With r²SCAN, for its lowest face, we obtain for tetragonal LaCo$_{2}$As$_{2}$ in No. 139 an E$_{surf}$ of 0.82 J m-2 and a work function of 3.93 eV.
With r²SCAN, for its lowest face, we obtain for cubic Ni$_{21}$B$_{6}$Sb$_{2}$ in No. 225 an E$_{surf}$ of 1.98 J m-2 and a work function of 4.88 eV.